Calculated properties

According to r²SCAN+rVV10, Sc2GeN(21-30) surface in P63/mmc has a surface energy per unit area of 1.73 J m-2. At the r²SCAN+rVV10 level, wurtz-stannite AgCd2GaS4(010) surface shows a surface energy per unit area of 0.52 J m-2. According to r²SCAN, the (103) surface of Ti5In4Ga in P4/mmm has a surface energy per unit area of 1.34 J m-2. At the r²SCAN level, the (111) surface of Zr2Si in I4/mcm shows a surface energy per unit area of 2.20 J m-2. At the r²SCAN+rVV10 level, AgPS3(22-1) surface in C2/m (remark: perhaps lowered by a distortion) shows a surface energy per unit area of 0.28 J m-2. According to r²SCAN, the (21-30) surface of wurtzite MgTe in P63mc has a surface energy per unit area of 0.36 J m-2. At the r²SCAN level, the (310) surface of Bi2SiO5 in Cmc21 shows a surface energy per unit area of 0.68 J m-2. According to r²SCAN, a (111)-oriented surface of Co-Fe-Ga compound Co2FeGa in Fm-3m has a surface energy per unit area of 2.56 J m-2.